DFT results

Within r2SCAN, Si-site P at the (111) twin boundary in NiSi (MnP structure type) (solute on the roomiest Si site, 1.14 nm² of boundary per solute atom) (remark: not checked against measurements) is found to have a segregation energy from a substitutional site in bulk NiSi (negative if bound) of -0.17 eV.